Crystal, Symmetry, Functional, Shear modulus [GPa], Young's modulus [GPa]
Ti₂TaCN₂, "P4/nmm, no. 129", r2SCAN, 211, 516
ZrIr₂SnSb₂, "P-4m2, no. 115", r2SCAN+rVV10, 46, 126
CuNbO3, C2/m, r2SCAN, 23, 65
KAg₃Ru₂(SO₄)₆, "P-1, no. 2", r2SCAN, 14, 37
HgAl₂S₄, "Pc, no. 7", r2SCAN+rVV10, 23, 59
CoAs₂O₆, "P-31m, no. 162", r2SCAN+U, 86, 221
LiSr₅GdMg₅O₁₂, "P2₁, no. 4", r2SCAN, 62, 156
PrMnNi4, Cmmm, r2SCAN, 58, 152
Cu₃Ti₄TaO₁₂, "P6₃/mcm, no. 193", r2SCAN, 57, 148
Ca₂MgSn₂S₅, "R-3m, no. 166", r2SCAN+rVV10, 36, 92
Ca₂CuCl₅, "P-1, no. 2", r2SCAN+rVV10, 11, 28
CaCu₂Si₂, "I4/mmm, no. 139", r2SCAN, 61, 152
LiZn2O2(OH), Cmc21, r2SCAN+D4, 29, 79
Pd₃AuS₄, "Cmmm, no. 65", r2SCAN, 17, 48
K₂VO(P₂O₇), "P4bm, no. 100", r2SCAN+U, 33, 83
ScCo₂As, "Fm-3m, no. 225", r2SCAN, 59, 158
Li₃VSe₄, "I-42m, no. 121", r2SCAN+rVV10, 8, 23
TiFeOs₂Al₂, "P-3m1, no. 164", r2SCAN, 96, 249
Tl2Ti2O7, Fd-3m, r2SCAN, 41, 114
BeGaAlGeN₄, "Pc, no. 7", r2SCAN, 135, 331
Na₂O₂, "P-62m, no. 189", r2SCAN, 35, 88
Ba₂Hf₆N₉, "P-31m, no. 162", r2SCAN, 93, 233
chalcopyrite LiAlTe₂, -, r2SCAN+rVV10, 14, 37
Mn₃WO₆, "R-3, no. 148", r2SCAN, 47, 127